Computed values

Crystal; Symmetry; Theory; Remark; Highest zone-center phonon [cm-1]
Zn2NiO3; P-3m1; SevenNet-l3i5 (machine-learned potential); without LO-TO splitting; 475